DFT results

Calculations on TiAlGe (Cmcm) with DFT (r2SCAN) yield a frequency increase Δω of the highest Raman mode on a linear contraction of 1% of 15.7 cm^-1.